{"formula": "ordered Ga0.4Al0.6As0.6Sb0.4", "sg": "Imm2, orthorhombic", "xc": "LDA", "remark": "doubtful: it includes the strain energy of another functional's geometry", "formation energy per atom [eV per atom]": -0.28}
{"formula": "HfCrSi", "sg": "Pnma", "case": "V substituting for Hf, 1 in 8", "xc": "r²SCAN+rVV10", "ΔE_sub [eV]": 1.11}